First-principles data

formula; space group; case; theory; density of states within about 0.4 eV of the Fermi level [states/eV per atom]
NbHfN2; #164; neutral Hf vacancy, 32-site supercell; vdW-DF2; 0.299